Computed values

Compound	Case	Theory	Remark	Result
freestanding HfO2 membrane with (101) faces and 6 cation layers, derived from the tetragonal P42/nmc polymorph	indexed on a 3.6 × 3.6 × 5.2 Å cell, with 2 H2O taken up on each face, doped with 2 Al for Hf and 1 O vacancy per 45 Å² cell, dopants in the middle layers	r2SCAN+rVV10	not checked against measurements; sensitive to the arrangement of H; its sign can depend on which middle layer the dopants took	doping-induced shift in the vacuum-level offset (high-E_vac side minus low-E_vac side, as assigned before doping) -0.97 eV
freestanding (001)-oriented Hf0.5Zr0.5O2 thin film 6 cation layers thick, cut from the ferroelectric orthorhombic Pca2_1 phase	polar axis c, Hf and Zr in alternate planes, 1×2 cell, with 2 × (OH⁻ added on the positive face and H⁺ added on the negative face), doped with 1 Mg for Hf and 1 O vacancy per 53 Å² cell, dopants in the middle layers	PBEsol on r2SCAN+rVV10 geometries	not checked against measurements; the doped film is only metastable; includes a rearrangement of a face; sensitive to the arrangement of H; its sign can depend on which middle layer the dopants took	dopant-induced shift in the vacuum-level step ΔE_vac (P+ surface minus P− surface) -0.38 eV